A neutral As-on-Al antisite in In5AlAs6 (space group P-1) (48-atom cell) was studied in r2SCAN+rVV10, where its density of states within about 0.4 eV of the Fermi level equals 0.449 states/eV per atom.
The point defect Sn_Au in Au₂Nb (space group P6/mmm, No. 191) (1 in every 18 substituted) was studied in PET-OMat-S (machine-learned potential), where its substitution energy equals 0.4 eV.
Within r²SCAN, the (112̄0) ZrHfCTe surface (space group P3̄m1, No. 164) (7.0 Å thick layer) is found to have a mean distance to the nearest neighbour of 2.396 Å, a distance between the film's outermost nuclei of 6.503 Å and a shortest distance between two atoms of 2.208 Å.
Within DFT-LDA, the (10-10) surface of Ti6Al2O (space group P-3m1) (9.9 Å film) is found to have a work function of 4.3 eV.
A neutral Sc vacancy in RbScTe2 (space group P63/mmc) (32-atom cell) was studied in TM (remark: doubtful: the moment doesn't fit the electron count, so bands are partly filled on this k-mesh), where its computed widest gap near the Fermi level equals 0.645 eV and its computed gap between filled and empty levels equals 0.000 eV.
Within GGA-PBEsol, Cu₄FeS₄ (space group I4̄2m, No. 121) is found to have a formation energy of -0.3 eV/atom.
O substituting for N in Sr3IrN3 (space group P63/m) (1 in 12) was studied in DFT-LDA, where its density of states within about 0.4 eV of the Fermi level equals 0.603 states/eV per atom.
A neutral Ti vacancy in Hf2TiSi2 (space group P4/mbm) (30-atom cell) was studied in HSE, where its density of states within about 0.4 eV of the Fermi level equals 0.536 states/eV per atom.
Within GGA-PBEsol, the point defect Pb_Sn in SnNi₄Sr₂As₃ (space group P4̄m2, No. 115) (1 in every 4 substituted) is found to have a substitution energy of 0.9 eV.
A neutral O interstitial in Pt3Pd3GeSi2 (space group P3) (27-atom cell) was studied in HSE, where its density of states within about 0.4 eV of the Fermi level equals 0.234 states/eV per atom.
The point defect As_Te (site 1 of 4) in ordered In₀.₂₅Al₀.₇₅Te (space group P6₃mc, No. 186) (1 in every 24 substituted) was studied in HSE06+D3(BJ), where its computed widest gap near the Fermi level equals 0.771 eV and its computed gap between filled and empty levels equals 0.000 eV.
Within MACE-MPA-0 (machine-learned potential), Ga₃PtLa (space group I4mm, No. 107) is found to have an elastic constant C44 of 42.27 GPa, a Poisson's ratio (Hill average) of 0.313, a longitudinal speed of sound in a polycrystal of 3.865 km/s, a transverse speed of sound in a polycrystal of 2.015 km/s and an elastic Debye temperature of 245.2 K.